Crystal & Space group & System & Theory & Remark & Result \\
\hline
Ge3Te4 & R-3m & sheet, 1 layer & r²SCAN+rVV10 & doubtful & density of states within about 0.2 eV of the Fermi energy 0.552 states/eV per atom \\
RuAgCuO$_4$ & Imma & - & r²SCAN & - & lattice constant a 5.612 Å; b 6.010 Å; lattice constant c 10.05 Å \\
SrCuAs & P-6m2 & - & GGA-PBEsol & - & bulk modulus B$_0$ 65 GPa \\
MgV$_2$O$_2$F$_8$ & C2/m & atomically thin sheet, 3L & r²SCAN+D3(BJ) & - & energy of cleavage 0.17 J m-2 \\
La$_5$Rh$_2$Ge & Fmmm & neutral antisite lanthanum on the rhodium sublattice, 32-site supercell, all Δμ = 0 relative to the elemental phases & BEEF-vdW & doubtful: it includes the strain energy of another functional's geometry & energy of formation 3.17 eV \\
B2 YIn & - & - & HSE & - & density of states within about 0.4 eV of the Fermi energy 0.441 states/eV per atom \\
LaRh$_2$CoB & P2/m & substitutional zinc impurity at the cobalt site, 1 of 6 replaced & GGA-PBEsol & - & density of states within about 0.4 eV of the Fermi energy 0.541 states/eV per atom; spin polarization near E$_F$ -30.00 %; net μ$_{spin}$ per cell 1.731 μB; maximum local spin moment 0.464 μB \\
Y$_4$IrTe$_3$ & Cmmm & substitutional lutetium impurity at the yttrium site (next to 2 Ir and 4 Te), 1 of 16 replaced & r²SCAN & - & density of states within about 0.4 eV of the Fermi energy 0.613 states/eV per atom \\
Li2Ga2SeTe3 & C2 & - & r²SCAN & doubtful & electron effective mass 0.50 m_0 \\
ZrNiCuSi$_2$(100) slab & I$\bar{4}$m2 & film thickness 7.4 Å & GGA-PBEsol & - & density of states within about 0.2 eV of the Fermi energy 0.630 states/eV per atom \\
Ti5Se4 & I4/m & (001) surface, 3.4 Å film & LDA & doubtful: it includes the strain energy of another functional's geometry & surface energy per unit area 1.51 J m-2 \\
Na$_2$BaSrB$_2$O$_6$ & Cm & - & B1WC & doubtful: it includes the strain energy of another functional's geometry & enthalpy of mixing ΔH$_{mix}$ from the C2/m end members NaBaBO$_3$ and NaSrBO$_3$ 4.289 meV atom⁻¹ \\
Sc$_2$HfIn(110) slab & P4/mmm & film thickness 4.6 Å & r²SCAN+SOC & - & vacuum work function 3.72 eV \\
tetragonal rutile VO$_2$(101) slab & - & film thickness 4.8 Å & HSE & doubtful: it includes the strain energy of another functional's geometry & surface energy per unit area 0.88 J m-2 \\
RbNaO(100) slab & P4/nmm & film thickness 4.0 Å & r²SCAN & - & E$_{vac}$ − E$_{VBM}$ 1.92 eV \\
Ag$_2$GeS$_3$ & Cm & substitutional beryllium impurity at the germanium site, 1 of 6 replaced & r²SCAN & doubtful & net μ$_{spin}$ per cell 0.434 μB; maximum local spin moment 0.051 μB \\
ordered RuSi$_{0.5}$Ge$_{0.5}$ & P2$_1$ & - & HSE & - & enthalpy of mixing ΔH$_{mix}$ from the P213 end members RuSi and RuGe 13.90 meV atom⁻¹ \\
ScS(11$\bar{2}$0) slab & P6$_3$/mmc & film thickness 9.0 Å & HSE & - & vacuum work function 2.71 eV \\
ordered Ta$_{0.5}$Nb$_{0.5}$W$_3$ & Cmmm & neutral antisite tantalum on the niobium sublattice, 32-site supercell, all Δμ = 0 relative to the elemental phases & r²SCAN & - & energy of formation -0.13 eV \\
Pb$_2$Sn$_2$S$_3$Se(10$\bar{1}$0) slab & R$\bar{3}$m & film thickness 3.6 Å & SevenNet-0 (machine-learned potential) & - & surface energy per unit area 0.31 J m-2 \\
Mn2GeO4 & - & (010) film, about 14 Å thick, with Mg for the outermost Mn & GGA-PBEsol & - & net magnetization 0.95 Bohr magnetons per atom \\
Fe$_2$Pt & - & (001) surface slab, approximately 11 Å thick, with Cu on the outermost Fe sites & LDA & doubtful & density of states within about 0.2 eV of the Fermi energy 0.735 states/eV per atom; spin polarization near E$_F$ -64.38 % \\
YScAgCu & P4mm & neutral antisite yttrium on the scandium sublattice, 32-site supercell, all Δμ = 0 relative to the elemental phases & r²SCAN & - & energy of formation 0.08 eV \\
Ca$_3$Mg$_3$In$_2$Ga(10$\bar{1}$0) slab & P$\bar{6}$2m & film thickness 20.6 Å & r²SCAN & - & vacuum work function 3.17 eV \\